Calculated properties

According to r2SCAN+U, Sr4FeRuO8 in Cmmm, #65 has a bulk modulus K of 131 GPa.
At the r2SCAN meta-GGA level, ScHfPd2Al4 in Amm2, #38 shows a bulk modulus K of 129 GPa.
At the r2SCAN+rVV10 level, LaTeS in P4/nmm, #129 shows a bulk modulus K of 68 GPa.
According to r2SCAN+rVV10, Na2SrMgBi2 in Pmc2_1, #26 has a bulk modulus K of 29 GPa.
According to r2SCAN meta-GGA, ScAlB4 in Cmmm has a bulk modulus K of 192 GPa.
According to r2SCAN meta-GGA, Zr3Rh2PdZn2Al in Amm2, #38 has a bulk modulus K of 149 GPa.
According to r2SCAN meta-GGA, Ag2ZrS3 in C2/m, #12 has a bulk modulus K of 39 GPa.
According to r2SCAN meta-GGA, Cu2InGaSe4 in I-4, #82 has a bulk modulus K of 65 GPa.
At the r2SCAN meta-GGA level, Ba2NiRhZn6 in R-3m shows a bulk modulus K of 58 GPa.
According to r2SCAN meta-GGA, Y4Ni3Ru in P4/mmm, #123 has a bulk modulus K of 96 GPa.
At the r2SCAN meta-GGA level, Sc4MgRhCu2 in R-3m, #166 shows a bulk modulus K of 87 GPa.
According to r2SCAN+rVV10, C26H20N4O18Tb2 in P-1 has a bulk modulus K of 24 GPa.
At the r2SCAN+rVV10 level, MgCdTeSe in I2_12_12_1, #24 shows a bulk modulus K of 46 GPa.
At the r2SCAN meta-GGA level, ScAlCO in R-3m, #166 shows a bulk modulus K of 185 GPa.
According to r2SCAN meta-GGA, Ru2SiB2 in I4/mmm has a bulk modulus K of 301 GPa.
According to r2SCAN+rVV10, C8H9N3O in P-1, #2 has a bulk modulus K of 14 GPa.
According to r2SCAN meta-GGA, MgTi3N4 in Cmmm, #65 has a bulk modulus K of 261 GPa.
At the r2SCAN meta-GGA level, RhPd3In4 in P4/mmm, #123 shows a bulk modulus K of 142 GPa.
According to r2SCAN meta-GGA, Mo3Cr3Ga2 in R32, #155 has a bulk modulus K of 164 GPa.
At the r2SCAN+rVV10 level, protactinium pentafluoride in I4/m, #87 shows a bulk modulus K of 31 GPa.
According to r2SCAN+rVV10, BiAlS3 in P2_1/c, #14 has a bulk modulus K of 28 GPa.
According to r2SCAN meta-GGA, Ti8Ga2C3N3 in P-3m1, #164 has a bulk modulus K of 200 GPa.
At the r2SCAN meta-GGA level, Na2Mg2P3O9N in P2_13, #198 shows a bulk modulus K of 74 GPa.
At the r2SCAN meta-GGA level, Ca2Cu2Zn3 in C2/m, #12 shows a bulk modulus K of 59 GPa.
According to r2SCAN meta-GGA, Sr3Mg2Al9 in Immm has a bulk modulus K of 52 GPa.
According to r2SCAN meta-GGA, CaMn3Ge2 in P6_3/mmc, #194 has a bulk modulus K of 59 GPa.
According to r2SCAN meta-GGA, gittinsite (CaZrSi2O7) has a bulk modulus K of 147 GPa.
According to r2SCAN meta-GGA, Mg2AlO2(BO3) in Pbam, #55 has a bulk modulus K of 182 GPa.
At the r2SCAN+rVV10 level, Tl3Cd2I7 in Pbam shows a bulk modulus K of 17 GPa.
According to r2SCAN meta-GGA, Ba3Au4In7 in C2/m, #12 has a bulk modulus K of 51 GPa.
At the r2SCAN meta-GGA level, SmMnSi in P4/nmm, #129 shows a bulk modulus K of 81 GPa.
According to r2SCAN+rVV10, Y4SbTe3 in I4/mmm has a bulk modulus K of 67 GPa.